Simulation summary

When one impact of a neutral 25 eV Ar atom on initially bare monoclinic HfO2(-111), after adding 10.7 HCl per nm² (impacting along the normal, with in-plane distances of 1.65 Å from Cl (1.4 Å below the surface top) and 0.67 Å from H (4.0 Å below the surface top), at 0 K) is calculated with r²SCAN molecular dynamics (remark: the total energy wasn't well conserved; one trajectory, not a mean), the highest single-atom oxygen recoil energy in the target is 7.56 eV, the highest single-atom hafnium recoil energy in the target is 1.41 eV, the highest single-atom hydrogen recoil energy in the target is 1.08 eV and the highest single-atom chlorine recoil energy in the target is 2.44 eV.